Simulation summary

r2SCAN+D3(BJ) run on monoclinic intermetallic BaZnSn2 in C2/c, No. 15 (remark: doubtful) finished: electronic DOS in a window of about ±0.4 eV centered on the Fermi energy = 0.261 states/eV per atom
r2SCAN run on trigonal yttrium gold aluminum germanide Y3AuAl3Ge2 in P31m, No. 157, substitutional Lu on the Y site (Lu_Y), 1 in 9 finished: electronic DOS in a window of about ±0.4 eV centered on the Fermi energy = 0.412 states/eV per atom
r2SCAN+SOC run on tetragonal calcium gold silicide CaAu6Si2 in P4/mmm, No. 123, substitutional Pt on the Au site (Pt_Au) (14-fold site), 1 in 24 finished: electronic DOS in a window of about ±0.4 eV centered on the Fermi energy = 0.269 states/eV per atom
PBEsol run on tetragonal intermetallic CaLa2CoBi in P4/mmm, No. 123, neutral Bi self-interstitial (Bi_i), 30-atom cell finished: electronic DOS in a window of about ±0.4 eV centered on the Fermi energy = 0.628 states/eV per atom
r2SCAN run on hexagonal intermetallic Cu3Zn in P63/mmc, No. 194, substitutional Al on the Zn site (Al_Zn), 1 in 6 (remark: doubtful) finished: electronic DOS in a window of about ±0.4 eV centered on the Fermi energy = 0.256 states/eV per atom
HSE06 run on tetragonal intermetallic MgWRh2 in P4/mmm, No. 123 finished: electronic DOS in a window of about ±0.4 eV centered on the Fermi energy = 0.484 states/eV per atom
AM05 run on cubic CuAl2O4 (copper(II) aluminate) in Fd-3m, No. 227, substitutional Ir on the Al site (Ir_Al), 25% Ir finished: electronic DOS in a window of about ±0.4 eV centered on the Fermi energy = 0.556 states/eV per atom, DOS spin polarization near E_F = -34.98 %, total spin moment per cell = 1.797 μB, max. atomic spin moment m_s = 0.490 μB
r2SCAN+SOC run on trigonal hafnium tantalum niobium nitride HfTa3Nb2N6 in P3m1, No. 156, neutral Nb vacancy (V_Nb) (site 2 of 2), 48-atom cell finished: electronic DOS in a window of about ±0.4 eV centered on the Fermi energy = 0.265 states/eV per atom
r2SCAN-L run on tetragonal intermetallic YAu2GaAl in P4/nmm, No. 129, neutral Au vacancy (V_Au) (4-fold site), 30-atom cell finished: electronic DOS in a window of about ±0.4 eV centered on the Fermi energy = 0.478 states/eV per atom
OFR2 run on MgPt2In in I4/mmm, neutral Mg vacancy, 32-atom cell finished: electronic DOS in a window of about ±0.4 eV centered on the Fermi energy = 0.282 states/eV per atom
optPBE-vdW run on hexagonal V3Nb3GeSi2 in P-62m, No. 189 finished: electronic DOS in a window of about ±0.4 eV centered on the Fermi energy = 0.774 states/eV per atom, DOS spin polarization near E_F = -12.22 %, max. atomic spin moment m_s = 0.942 μB
HSE06 run on triclinic intermetallic NiCu7Zn4 in P-1, No. 2, neutral Zn vacancy (V_Zn) (site 2 of 2), 24-atom cell finished: electronic DOS in a window of about ±0.4 eV centered on the Fermi energy = 0.253 states/eV per atom
r2SCAN run on hexagonal intermetallic HfTaNi6 in P-6m2, No. 187 finished: electronic DOS in a window of about ±0.4 eV centered on the Fermi energy = 0.435 states/eV per atom
optB88-vdW run on Ti3Mn8Al in P3m1, neutral Mn vacancy (site 1 of 4), 36-atom cell finished: electronic DOS in a window of about ±0.4 eV centered on the Fermi energy = 1.186 states/eV per atom, DOS spin polarization near E_F = 2.75 %, total spin moment per cell = 4.373 μB, max. atomic spin moment m_s = 1.690 μB
PBEsol run on Ba2CuGa7 in P4mm, neutral Ba interstitial, 30-atom cell finished: electronic DOS in a window of about ±0.4 eV centered on the Fermi energy = 0.330 states/eV per atom
r2SCAN run on tetragonal intermetallic MgPt6Ga in P4/mmm, No. 123, substitutional Al on the Pt site (Al_Pt) (next to 4 Mg and 8 Pt), 1 in 24 finished: electronic DOS in a window of about ±0.4 eV centered on the Fermi energy = 0.592 states/eV per atom
PBEsol run on tetragonal barium zirconium tantalum oxide Ba3ZrTa2O9 in P4/mmm, No. 123 finished: electronic DOS in a window of about ±0.4 eV centered on the Fermi energy = 0.188 states/eV per atom
r2SCAN run on Ti4Co7Ge6 in Im-3m, Sb substituting for Ge, 8.33% Sb finished: electronic DOS in a window of about ±0.4 eV centered on the Fermi energy = 0.785 states/eV per atom
r2SCAN run on cubic intermetallic BaAu4Bi in F-43m, No. 216 finished: electronic DOS in a window of about ±0.4 eV centered on the Fermi energy = 0.303 states/eV per atom
HSE06 run on C14 Be2W in P63/mmc, neutral W vacancy, 36-atom cell finished: electronic DOS in a window of about ±0.4 eV centered on the Fermi energy = 0.183 states/eV per atom
PBEsol run on tetragonal intermetallic YFeIn5 in P4/mmm, No. 123, neutral Y-on-Fe antisite (Y_Fe), 28-atom cell finished: electronic DOS in a window of about ±0.4 eV centered on the Fermi energy = 0.497 states/eV per atom, DOS spin polarization near E_F = -1.79 %, total spin moment per cell = 2.034 μB, max. atomic spin moment m_s = 1.727 μB
LDA run on trigonal vanadium germanide V10Ge7 in P-31m, No. 162 finished: electronic DOS in a window of about ±0.4 eV centered on the Fermi energy = 0.816 states/eV per atom
PBEsol run on tetragonal lanthanum titanium silicide LaTiSi in P4/nmm, No. 129 finished: electronic DOS in a window of about ±0.4 eV centered on the Fermi energy = 1.180 states/eV per atom
PBEsol run on trigonal zirconium vanadium antimonide Zr6VSb2 in P31m, No. 157, neutral Zr vacancy (Vac_Zr) (11-fold site), 27-atom cell finished: electronic DOS in a window of about ±0.4 eV centered on the Fermi energy = 0.957 states/eV per atom